We ran PBE0@PBE on a sheet of Ga6Se5S and found that its computed energy gap is 3.8 eV.
When a (100) film of TiO2 (about 14 Å thick) is calculated with DFT-LDA, the CBM depth below vacuum is 5.7 eV.
When nickel-site silver in rhombohedral NiFeSb (R3m) (site fraction 1/8) is calculated with r2SCAN+rVV10, the computed energy of the lowest unoccupied state relative to the highest occupied state is 0.000 eV.
When the (10-11) facet of trigonal Li2ZrN2 (P-3m1) (5.0-Å-thick slab) is calculated with GGA-PBE, the E_vac − E_VBM is 2.8 eV.